{"compound": "intermetallic MgPd2Ag", "space_group": "P4/mmm", "method": "optB88-vdW", "bulk modulus [GPa]": 113}
{"compound": "intermetallic MoCu", "space_group": "Pnma", "method": "optB88-vdW", "remark": "doubtful: it includes the strain energy of another functional's geometry", "structural energy difference relative to the Pmma form [meV per atom]": 10.69}
{"compound": "C12F8N4S2", "space_group": "C2/m", "method": "rVV10", "computed minimum direct energy gap [eV]": 0.417}
{"compound": "ordered NiSe1.5S0.5", "space_group": "Cm", "method": "PBEsol+DMFT", "largest long-lived d-shell local moment in the paramagnetic state [Bohr magnetons]": 0.079, "highest instantaneous on-site magnetic moment of the d electrons [Bohr magnetons]": 1.095, "m*/m_band": 1.150}
{"compound": "RbFeF6 (rubidium iron fluoride)", "space_group": "R-3m", "system": "ferromagnetic alignment", "method": "WC", "computed E_gap [eV]": 1.62}
{"compound": "GeAs4S7", "space_group": "P-3m1", "method": "r2SCANh", "computed E_gap [eV]": 1.02}
{"compound": "Hf4MnRh3", "space_group": "P4/mmm", "method": "PBEsol", "electronic DOS in a window of about ±0.2 eV centered on the Fermi energy [states/eV per atom]": 0.734}
{"compound": "W2TiS2Se4", "space_group": "P3m1", "system": "uniaxially strained by -1.2% along [11-20]", "method": "mTASK", "electronic DOS in a window of about ±0.2 eV centered on the Fermi energy [states/eV per atom]": 0.236}